Relaxed structures from a DFT study of Ga on As's site near the interface of Al2O3 on cation-terminated In0.5Ga0.5As(001)

They can include metastable forms and reference structures, such as a clean host or a free molecule. Learned potentials proposed many of the starting structures, and made any amorphous part.

A periodic cell (Al58As47Ga29H2In28O98, charge +2), relaxed in r2SCAN:
262
Lattice="11.849 0 0 0 11.7451 0 0.4268 0.5867 31.418" pbc="T T T"
In 6.546 5.644 0.024
In 0.491 0.107 0.074
Ga 9.112 3.141 0.107
O 7.905 10.604 0.147
Ga 2.693 3.323 0.249
In 11.442 6.62 0.284
In 6.153 0.066 0.467
Ga 2.933 9.169 0.861
Ga 9.002 9.286 0.871
As 4.401 4.762 1.513
As 7.663 1.825 1.658
As 10.271 4.724 1.663
As 7.55 7.483 1.748
As 1.703 1.682 1.829
As 1.562 7.478 1.833
As 10.573 10.799 1.893
As 4.436 10.641 2.007
In 0.07 3.237 3.112
In 5.939 3.286 3.068
Ga 9.039 0.39 3.218
Ga 3.118 6.096 3.185
Ga 8.896 6.088 3.24
In 6.015 8.979 3.279
In 0.105 9.132 3.316
Ga 3.024 0.362 3.393
As 1.701 4.657 4.634
As 7.651 10.565 4.612
As 4.476 1.822 4.71
As 10.324 1.871 4.705
As 7.529 4.65 4.688
As 4.341 7.612 4.722
As 10.305 7.598 4.664
As 1.699 10.569 4.794
In 6.053 0.271 6.112
In 11.899 0.342 6.142
Ga 3.053 3.238 6.144
In 0.102 6.158 6.099
Ga 8.968 9.102 6.11
Ga 8.936 3.257 6.167
In 5.978 6.158 6.151
Ga 3.039 9.099 6.214
As 1.678 1.785 7.615
As 7.606 1.758 7.625
As 4.388 4.698 7.634
As 10.322 4.73 7.604
As 1.652 7.628 7.636
As 7.576 7.665 7.59
As 4.43 10.583 7.614
As 10.308 10.586 7.591
Ga 3.05 0.304 9.044
Ga 8.945 6.206 9.034
Ga 8.969 0.295 9.072
In 6.01 3.236 9.073
In 11.924 3.264 9.066
Ga 3.008 6.147 9.071
In 5.992 9.11 9.089
In 11.9 9.135 9.058
As 4.416 1.754 10.527
As 10.332 1.782 10.536
As 7.601 4.744 10.536
As 4.384 7.604 10.527
As 10.288 7.667 10.52
As 1.647 10.616 10.522
As 1.645 4.729 10.573
As 7.585 10.591 10.554
Ga 3.05 3.217 11.944
Ga 2.974 9.069 11.905
In 6.041 0.347 12.025
In 11.951 0.372 12.026
Ga 8.983 3.276 11.969
In 5.974 6.165 12.028
In 11.851 6.212 11.999
Ga 8.932 9.114 11.985
As 4.358 10.52 13.315
As 10.29 10.624 13.416
As 1.686 1.887 13.504
As 7.603 1.907 13.481
As 4.349 4.672 13.474
As 10.379 4.659 13.527
As 7.606 7.614 13.511
As 1.607 7.678 13.477
Ga 3.041 12.009 14.714
Ga 9.095 0.498 14.845
Ga 2.612 5.835 14.837
In 5.854 9.047 14.831
Ga 8.88 5.994 14.915
In 11.846 9.173 14.895
In 5.952 3.306 15.009
In 0.553 3.767 15.062
As 7.478 10.8 16.065
As 1.57 10.782 16.244
As 4.62 1.381 16.264
As 4.289 7.425 16.278
As 10.51 1.931 16.392
As 10.154 7.676 16.361
As 7.61 4.621 16.567
Ga 2.897 9.098 17.332
Ga 8.611 9.235 17.404
In 6.301 6.546 17.734
In 12.092 0.579 17.997
Ga 8.948 2.926 18.005
In 6.394 12.063 18.091
Ga 3.429 1.959 18.17
O 1.553 8.099 18.209
O 7.262 8.282 18.343
Ga 1.823 5.387 18.354
In 11.515 7.175 18.445
O 1.652 2.023 18.688
O 7.96 1.528 18.908
O 4.371 3.307 19.026
H 9.607 3.833 19.081
O 2.925 10.096 19.054
O 8.738 10.207 19.079
O 3.332 5.922 19.525
O 4.136 0.845 19.581
Al 1.461 9.189 19.59
O 11.498 9.168 19.715
O 5.801 10.47 19.668
Al 4.666 4.801 19.83
O 6.045 5.902 19.758
Al 7.214 9.363 19.763
O 0.933 4.507 19.869
O 11.754 11.594 19.98
Al 10.187 10.611 20.106
Al 4.082 10.899 20.14
Al 1.248 2.821 20.213
O 11.687 6.858 20.54
Al 8.07 1.459 20.739
Al 4.48 2.274 20.725
O 11.496 2.424 20.819
O 6.342 2.193 20.902
O 2.259 8.321 20.913
Al 3.104 6.821 21.025
O 9.634 0.45 21.08
O 2.704 2.87 21.216
O 7.207 8.248 21.173
Al 0.492 5.436 21.281
O 4.832 4.033 21.427
Al 6.24 6.726 21.357
Al 11.029 8.312 21.403
O 9.633 9.481 21.355
O 8.623 3.063 21.52
Al 11.468 0.773 21.644
O 3.211 10.608 21.757
Al 6.809 3.667 21.95
O 4.58 6.921 21.94
O 7.422 11.902 21.915
Al 10.344 3.233 21.972
O 2.153 5.666 22.008
O 4.418 1.068 22.167
O 10.988 4.861 22.256
O 6.982 5.442 22.341
O 1.297 0.897 22.381
Al 3.095 4.087 22.511
O 9.927 7.384 22.513
Al 8.519 8.546 22.494
O 0.382 9.076 22.491
Al 2.202 9.246 22.462
Al 6.08 1.02 22.669
Al 9.025 11.497 22.835
Al 2.92 12.072 22.837
O 10.896 11.404 23.017
O 11.073 2.277 23.262
O 6.571 2.658 23.377
Al 10.303 6.006 23.517
O 1.623 3.748 23.624
O 2.916 8.089 23.614
O 8.603 9.95 23.649
O 4.199 4.75 23.731
Al 1.089 2.039 23.807
O 7.634 7.684 23.813
Al 11.855 10.221 23.835
Al 3.828 6.551 23.87
O 8.891 1.174 23.956
O 1.851 10.333 24.044
Al 7.279 5.993 24.057
O 8.965 5.159 24.239
O 2.857 1.298 24.341
O 11.787 6.35 24.439
O 6.261 12.163 24.399
Al 7.386 1.761 24.647
O 5.34 6.824 24.714
Al 1.204 5.103 24.765
Al 10.361 1.674 24.936
Al 8.215 8.928 25.096
Al 2.446 8.973 25.095
O 12.142 1.411 25.241
O 6.83 4.765 25.246
O 11.057 9.544 25.234
Al 5.085 4.595 25.269
O 2.653 5.952 25.255
O 6.402 9.527 25.382
O 9.504 7.546 25.548
Al 8.577 4.137 25.724
Al 11.435 7.762 25.717
O 10.29 3.36 25.781
Al 3.731 1.437 25.9
Al 5.442 8.152 25.905
Al 6.127 11.194 25.887
O 4.678 2.986 25.976
O 7.881 2.519 26.094
O 1.281 8.309 26.198
O 3.769 8.741 26.203
O 9.779 0.49 26.281
O 1.079 4.288 26.331
O 4.606 11.773 26.529
O 8.625 9.693 26.687
Al 10.317 10.499 26.717
Al 0.774 1.032 26.866
O 4.566 5.337 26.896
O 2.43 1.476 27.128
Al 11.453 3.66 27.116
Al 2.657 5.092 27.051
Al 9.408 6.644 27.067
O 11.175 6.556 27.056
O 6.617 7.449 27.073
O 12.128 11.155 27.069
O 6.982 12.047 27.218
O 8.76 5.032 27.263
Al 8.497 1.266 27.4
Al 2.633 8.087 27.602
Al 4.898 3.641 27.76
O 11.574 2.056 27.873
O 1.945 6.448 27.986
Al 7.657 8.829 28.037
Al 5.639 6.319 28.129
O 3.148 3.795 28.221
O 10.842 9.441 28.215
O 4.202 7.544 28.391
O 6.064 9.699 28.402
Al 5.448 12.078 28.376
O 4.949 2.066 28.477
O 6.303 4.601 28.475
Al 12.136 6.202 28.468
O 8.89 7.462 28.469
O 8.838 2.659 28.555
Al 12.236 10.399 28.634
Al 8.049 4.212 28.738
O 11.78 4.489 28.702
O 1.986 9.507 28.684
Al 3.115 1.935 28.775
O 9.271 12.038 28.831
O 3.736 11.882 29.144
Al 10.593 1.403 29.25
Al 5.217 8.558 29.423
Al 10.008 8.471 29.474
O 8.446 9.497 29.522
O 6.22 7.114 29.734
O 11.451 7.186 29.687
O 11.781 11.762 29.724
Al 3.044 10.457 29.766
Al 8.111 11.155 29.812
O 6.545 12.001 29.843
O 1.742 2.122 29.917
Al 0.665 3.532 30.043
O 8.35 4.756 30.441
O 10.918 2.674 30.581
O 4.203 9.367 30.581
H 4.15 3.247 30.696
O 1.52 4.656 31.071
O 10.475 8.824 31.186
O 2.153 10.765 31.245

A periodic cell (Al58As47Ga29H2In28O98, charge +2), relaxed in r2SCAN:
262
Lattice="11.849 0 0 0 11.7451 0 0.4268 0.5867 31.418" pbc="T T T"
In 0.482 0.115 0.044
In 6.555 5.622 0.01
Ga 9.122 3.133 0.098
O 7.908 10.605 0.129
Ga 2.673 3.31 0.221
In 11.464 6.605 0.271
In 6.161 0.066 0.451
Ga 9.005 9.285 0.839
Ga 2.942 9.177 0.859
As 4.411 4.739 1.517
As 7.68 1.814 1.664
As 10.286 4.716 1.664
As 7.563 7.473 1.744
As 1.708 1.675 1.834
As 1.583 7.471 1.832
As 10.583 10.784 1.894
As 4.458 10.635 2.013
In 0.08 3.232 3.117
In 5.961 3.278 3.072
Ga 9.059 0.38 3.221
Ga 3.146 6.091 3.182
Ga 8.919 6.083 3.234
In 6.04 8.97 3.281
In 0.131 9.123 3.311
Ga 3.046 0.359 3.39
As 1.73 4.654 4.634
As 7.673 10.553 4.629
As 4.499 1.815 4.719
As 10.344 1.854 4.717
As 7.558 4.641 4.694
As 4.369 7.606 4.738
As 10.331 7.591 4.669
As 1.725 10.561 4.795
In 6.081 0.266 6.127
Ga 3.08 3.236 6.148
In 0.139 6.154 6.104
Ga 9.004 9.091 6.122
In 11.928 0.328 6.152
Ga 8.963 3.245 6.179
In 6.018 6.15 6.163
Ga 3.071 9.103 6.227
As 1.705 1.786 7.612
As 7.63 1.751 7.649
As 4.42 4.694 7.641
As 10.367 4.713 7.601
As 1.685 7.631 7.649
As 7.623 7.651 7.606
As 4.454 10.591 7.638
As 10.342 10.571 7.608
Ga 9.015 6.187 9.044
Ga 3.07 0.329 9.064
Ga 8.999 0.274 9.092
In 6.035 3.231 9.102
In 11.957 3.244 9.081
Ga 3.061 6.158 9.083
In 6.034 9.104 9.093
In 11.925 9.118 9.094
As 7.659 4.738 10.527
As 4.435 7.608 10.541
As 1.671 10.638 10.528
As 4.42 1.777 10.567
As 10.372 1.761 10.559
As 1.679 4.729 10.563
As 10.354 7.616 10.566
As 7.632 10.564 10.571
Ga 3.026 9.11 11.893
In 6.066 0.334 12.015
Ga 3.07 3.281 11.993
Ga 9.015 3.256 11.977
In 6.079 6.186 12.028
Ga 8.974 9.06 12.014
In 11.943 0.319 12.088
In 11.961 6.179 12.074
As 4.407 10.528 13.324
As 1.693 1.897 13.541
As 7.65 1.857 13.466
As 4.454 4.713 13.461
As 10.375 4.676 13.543
As 1.686 7.745 13.466
As 10.306 10.528 13.486
As 7.656 7.622 13.574
Ga 3.097 12.01 14.741
Ga 8.961 0.315 14.874
Ga 3.059 6.25 14.851
In 5.97 9.161 14.885
In 5.997 3.242 14.984
Ga 8.961 6.034 15.032
In 11.865 9.078 15.012
In 11.814 3.172 15.174
Ga 2.079 4.532 16.209
As 1.638 10.716 16.239
As 4.584 1.441 16.284
As 7.416 10.809 16.291
As 4.511 7.583 16.37
As 10.326 1.521 16.543
As 7.639 4.56 16.555
As 10.345 7.505 16.57
Ga 2.874 8.997 17.414
Ga 8.724 9.172 17.514
Ga 3.137 2.797 17.686
In 6.403 6.465 17.826
Ga 8.872 2.82 18.03
In 0.428 0.469 18.059
O 1.482 7.947 18.178
In 6.1 0.398 18.361
O 7.393 8.181 18.411
In 11.917 6.402 18.481
O 1.638 2.095 18.604
O 7.86 1.5 18.951
O 4.402 3.283 18.961
H 9.656 3.73 19.013
O 2.831 9.985 19.082
O 8.754 10.199 19.126
O 3.442 5.999 19.478
O 4.316 0.693 19.585
Al 1.367 9.002 19.595
O 0.706 4.699 19.664
O 5.75 10.27 19.681
Al 4.63 4.806 19.792
O 6.12 5.808 19.804
Al 7.243 9.309 19.797
O 11.504 9.322 19.841
Al 1.156 3.008 20.033
O 11.682 11.762 19.983
Al 4.046 10.776 20.149
Al 10.202 10.668 20.152
O 11.682 6.942 20.528
Al 4.389 2.228 20.604
Al 8.032 1.475 20.78
O 11.487 2.546 20.799
O 6.286 2.178 20.914
O 2.24 8.271 20.941
Al 3.126 6.786 20.959
O 9.601 0.511 21.125
O 2.604 2.966 21.057
O 7.207 8.212 21.213
Al 0.464 5.495 21.251
O 4.779 4.006 21.386
Al 6.22 6.705 21.377
Al 10.993 8.374 21.389
O 9.582 9.558 21.416
O 8.575 3.104 21.506
Al 11.45 0.885 21.668
O 3.202 10.585 21.78
Al 10.304 3.293 21.949
Al 6.719 3.683 21.93
O 2.129 5.642 21.941
O 7.367 11.908 21.927
O 4.562 6.921 21.972
O 4.313 1.157 22.17
O 10.969 4.911 22.245
O 1.286 0.927 22.388
Al 3.083 4.081 22.435
O 6.939 5.434 22.379
O 9.906 7.416 22.509
Al 8.496 8.56 22.526
O 0.358 9.059 22.534
Al 2.174 9.218 22.463
Al 5.999 1.065 22.627
Al 9.003 11.49 22.827
Al 2.883 12.056 22.846
O 10.886 11.436 23.032
O 11.039 2.287 23.215
O 6.526 2.68 23.37
Al 10.292 6.042 23.516
O 1.626 3.75 23.603
O 2.901 8.088 23.633
O 4.176 4.747 23.694
O 8.573 9.967 23.69
Al 1.095 2.054 23.802
Al 3.835 6.555 23.818
Al 11.841 10.237 23.834
O 8.852 1.177 23.949
O 7.618 7.689 23.851
Al 7.272 5.992 24.069
O 1.841 10.343 24.051
O 8.962 5.177 24.247
O 2.826 1.279 24.364
O 11.785 6.36 24.439
O 6.19 12.189 24.385
Al 7.343 1.77 24.62
Al 1.208 5.105 24.739
O 5.321 6.802 24.727
Al 10.338 1.667 24.896
Al 8.201 8.934 25.118
Al 2.439 8.983 25.098
O 12.117 1.443 25.228
Al 5.058 4.619 25.243
O 11.052 9.554 25.242
O 6.816 4.763 25.257
O 2.66 5.937 25.254
O 6.383 9.534 25.403
O 9.504 7.555 25.555
Al 8.559 4.131 25.711
Al 11.435 7.769 25.711
O 10.265 3.348 25.765
Al 3.717 1.443 25.894
Al 5.429 8.146 25.9
Al 6.097 11.209 25.865
O 4.651 3.003 25.969
O 7.854 2.51 26.084
O 1.278 8.316 26.21
O 3.762 8.746 26.214
O 1.063 4.293 26.313
O 9.772 12.232 26.264
O 4.591 11.784 26.55
O 8.62 9.688 26.712
Al 10.31 10.499 26.709
Al 0.76 1.044 26.844
O 4.561 5.342 26.904
Al 2.649 5.095 27.028
O 2.415 1.479 27.13
Al 11.438 3.661 27.087
Al 9.407 6.637 27.059
O 11.172 6.559 27.052
O 6.605 7.453 27.083
O 12.118 11.169 27.066
O 6.967 12.04 27.208
O 8.762 5.021 27.259
Al 8.484 1.255 27.365
Al 2.628 8.088 27.599
Al 4.888 3.649 27.741
O 11.571 2.066 27.87
O 1.947 6.445 27.985
Al 7.657 8.816 28.048
Al 5.629 6.315 28.127
O 3.133 3.799 28.217
O 10.846 9.439 28.218
O 4.195 7.549 28.405
Al 5.437 12.092 28.361
O 4.941 2.079 28.477
O 6.304 4.595 28.476
Al 12.136 6.198 28.451
O 8.892 7.445 28.474
O 6.086 9.695 28.45
O 8.855 2.641 28.551
Al 12.231 10.411 28.625
Al 8.05 4.198 28.722
O 11.768 4.488 28.687
O 1.98 9.516 28.693
Al 3.107 1.942 28.761
O 9.256 12.02 28.806
Al 10.551 1.421 29.219
O 3.733 11.894 29.155
Al 5.214 8.552 29.435
Al 10.019 8.46 29.467
O 8.458 9.477 29.543
O 6.208 7.099 29.747
O 11.457 7.171 29.686
O 11.76 11.774 29.72
Al 3.043 10.463 29.765
Al 8.094 11.139 29.784
O 6.541 12.014 29.836
O 1.75 2.132 29.932
Al 0.654 3.532 30.016
O 8.352 4.735 30.439
O 10.912 2.673 30.577
O 4.199 9.37 30.59
H 4.164 3.269 30.689
O 1.5 4.65 31.07
O 10.492 8.809 31.189
O 2.159 10.778 31.256

A periodic cell (Al58As47Ga29H2In28O98, charge +1, net moment 1 μB), relaxed in r2SCAN:
262
Lattice="11.849 0 0 0 11.7451 0 0.4268 0.5867 31.418" pbc="T T T"
In 6.543 5.637 0.014
In 0.488 0.122 0.058
Ga 9.11 3.144 0.1
O 7.889 10.602 0.15
Ga 2.682 3.324 0.242
In 11.456 6.598 0.274
In 6.144 0.067 0.472
Ga 2.92 9.168 0.846
Ga 8.992 9.278 0.851
As 4.403 4.747 1.508
As 7.667 1.818 1.654
As 10.271 4.714 1.659
As 7.548 7.468 1.738
As 1.704 1.672 1.823
As 1.567 7.467 1.823
As 10.572 10.785 1.878
As 4.431 10.624 2.003
In 0.056 3.21 3.104
In 5.938 3.268 3.064
Ga 9.038 0.366 3.205
Ga 3.124 6.082 3.173
Ga 8.894 6.071 3.231
In 6.009 8.954 3.266
In 0.098 9.112 3.301
Ga 3.017 0.339 3.386
As 1.704 4.627 4.602
As 7.655 10.53 4.593
As 4.478 1.791 4.699
As 10.324 1.831 4.701
As 7.535 4.623 4.68
As 4.35 7.58 4.719
As 10.31 7.567 4.654
As 1.699 10.536 4.783
In 6.055 0.228 6.093
In 11.895 0.295 6.142
Ga 3.045 3.209 6.118
In 0.107 6.111 6.078
Ga 8.968 9.067 6.099
Ga 8.931 3.216 6.16
In 5.987 6.123 6.152
Ga 3.039 9.062 6.206
As 7.604 1.705 7.609
As 1.679 1.752 7.588
As 4.383 4.653 7.606
As 10.34 4.672 7.581
As 1.66 7.569 7.612
As 7.597 7.619 7.583
As 4.441 10.539 7.596
As 10.31 10.529 7.585
Ga 3.054 0.272 9.011
In 5.976 3.165 9.046
Ga 8.98 6.149 9.018
In 11.883 9.038 9.044
Ga 8.963 0.238 9.066
In 11.911 3.192 9.07
Ga 3.021 6.099 9.06
In 6 9.061 9.079
As 7.607 4.659 10.45
As 1.661 10.546 10.43
As 4.403 1.693 10.529
As 10.332 1.698 10.538
As 1.658 4.66 10.547
As 4.401 7.543 10.513
As 10.323 7.559 10.542
As 7.596 10.527 10.544
Ga 2.999 9.063 11.85
Ga 8.936 3.204 11.932
In 6.033 0.276 12.023
Ga 3.016 3.156 11.955
In 6.056 6.111 11.969
In 11.922 6.107 12.049
Ga 8.94 9.025 11.976
In 11.948 11.957 11.982
As 4.368 10.457 13.324
As 4.451 4.584 13.399
As 1.631 7.723 13.429
As 10.333 10.464 13.409
As 1.674 1.711 13.462
As 7.604 1.808 13.477
As 10.277 4.612 13.457
As 7.62 7.548 13.492
Ga 3.135 6.226 14.641
In 5.934 9.041 14.837
Ga 3.015 11.865 14.788
Ga 9.01 11.998 14.793
In 11.751 3.026 14.938
In 5.989 3.227 15.045
Ga 9.033 6.116 15.007
In 11.72 8.954 15.05
Ga 1.541 4.785 15.835
As 7.581 10.583 16.146
As 4.628 1.298 16.279
As 4.444 7.477 16.339
As 1.566 10.572 16.277
As 10.334 1.482 16.5
As 7.693 4.557 16.52
As 10.445 7.311 16.661
Ga 2.89 8.959 17.527
Ga 8.842 9.005 17.479
In 6.444 6.462 17.765
Ga 8.928 2.84 17.99
In 0.41 0.411 18.051
In 6.457 11.953 18.084
Ga 3.466 1.933 18.209
In 1.864 5.622 18.208
O 1.57 7.754 18.216
O 7.365 8.201 18.396
O 1.659 2.052 18.654
O 7.919 1.507 18.933
O 3.314 9.956 18.937
O 4.416 3.302 19.032
H 9.721 3.696 19.003
O 8.789 10.183 19.066
O 4.13 0.839 19.633
O 3.471 5.987 19.572
Al 0.905 8.287 19.713
O 5.948 10.533 19.709
O 0.898 4.634 19.84
Al 4.721 4.792 19.843
O 6.138 5.852 19.792
O 11.31 9.236 19.825
Al 7.294 9.357 19.762
O 11.701 11.691 19.991
Al 1.24 2.934 20.143
Al 10.18 10.664 20.126
Al 4.152 10.851 20.113
Al 4.472 2.279 20.746
O 11.887 7.07 20.712
Al 8.06 1.481 20.765
O 11.525 2.508 20.82
O 6.34 2.207 20.945
O 2.294 8.329 20.854
O 9.629 0.534 21.103
Al 3.192 6.869 21.056
O 2.69 2.941 21.17
O 7.218 8.27 21.2
Al 0.532 5.534 21.291
Al 6.287 6.735 21.365
O 8.622 3.118 21.512
O 4.847 4.047 21.45
Al 10.922 8.432 21.476
O 9.534 9.67 21.494
Al 11.478 0.842 21.627
O 3.266 10.632 21.751
Al 10.354 3.299 21.946
Al 6.82 3.696 21.964
O 2.216 5.699 22.017
O 4.648 6.961 21.988
O 7.421 11.932 21.953
O 4.4 1.145 22.224
O 10.984 4.946 22.212
O 1.306 0.939 22.385
O 7.006 5.466 22.377
Al 2.192 9.288 22.368
Al 3.114 4.117 22.498
O 9.848 7.45 22.514
O 0.367 9.145 22.513
Al 8.446 8.628 22.558
Al 6.075 1.069 22.677
Al 9.041 11.493 22.818
Al 2.917 12.073 22.848
O 10.911 11.485 23.043
O 11.075 2.358 23.26
O 6.59 2.703 23.403
Al 10.3 6.059 23.485
O 1.634 3.789 23.619
O 2.905 8.125 23.564
O 4.204 4.779 23.74
O 8.568 10.008 23.742
Al 1.097 2.082 23.794
Al 11.885 10.302 23.84
Al 3.832 6.586 23.852
O 7.599 7.731 23.872
O 8.901 1.193 23.957
O 1.885 10.401 24.02
Al 7.295 6.027 24.078
O 8.985 5.215 24.258
O 6.248 0.466 24.421
O 2.849 1.326 24.357
O 11.781 6.398 24.418
Al 7.406 1.784 24.646
Al 1.205 5.148 24.746
O 5.32 6.84 24.75
Al 10.369 1.702 24.906
Al 2.455 9.013 25.04
Al 8.202 8.968 25.149
O 12.146 1.453 25.233
O 11.072 9.6 25.231
Al 5.096 4.641 25.266
O 6.846 4.805 25.27
O 2.652 5.995 25.253
O 6.393 9.568 25.433
O 9.509 7.604 25.566
Al 8.589 4.165 25.723
Al 11.44 7.812 25.696
O 10.292 3.384 25.78
Al 3.732 1.476 25.896
Al 5.438 8.181 25.918
Al 6.122 11.241 25.898
O 4.679 3.028 25.985
O 7.885 2.548 26.102
O 1.293 8.354 26.164
O 3.765 8.791 26.174
O 9.791 0.525 26.288
O 1.078 4.334 26.32
O 4.61 11.823 26.561
O 8.635 9.73 26.731
Al 10.326 10.534 26.711
Al 0.78 1.071 26.853
O 4.569 5.369 26.903
Al 2.661 5.132 27.032
O 11.191 6.599 27.042
O 2.434 1.513 27.134
Al 11.459 3.691 27.102
Al 9.424 6.676 27.065
O 6.634 7.48 27.081
O 12.135 11.196 27.067
O 6.984 12.082 27.236
O 8.783 5.06 27.266
Al 8.505 1.293 27.392
Al 2.638 8.133 27.559
Al 4.896 3.678 27.755
O 11.588 2.093 27.875
O 1.96 6.492 27.971
Al 5.649 6.344 28.117
Al 7.676 8.848 28.06
O 3.141 3.836 28.22
O 10.862 9.466 28.217
Al 12.153 6.234 28.445
O 4.217 7.593 28.352
Al 5.447 12.135 28.379
O 4.948 2.116 28.499
O 6.316 4.626 28.466
O 8.907 7.476 28.483
O 6.102 9.718 28.451
O 8.865 2.682 28.558
Al 0.399 10.435 28.624
Al 8.061 4.233 28.726
O 11.787 4.524 28.692
O 1.998 9.546 28.665
Al 3.114 1.976 28.774
O 9.266 12.062 28.838
Al 10.583 1.439 29.234
O 3.742 11.922 29.162
Al 5.219 8.573 29.422
Al 10.035 8.489 29.474
O 8.478 9.512 29.545
O 6.198 7.115 29.743
O 11.477 7.205 29.68
O 11.779 11.794 29.718
Al 3.052 10.484 29.755
Al 8.102 11.169 29.805
O 6.545 12.037 29.849
O 1.746 2.155 29.924
Al 0.662 3.56 30.03
O 8.35 4.763 30.44
O 10.92 2.698 30.578
O 4.195 9.378 30.575
H 4.145 3.259 30.69
O 1.512 4.675 31.078
O 10.487 8.811 31.198
O 2.147 10.774 31.235
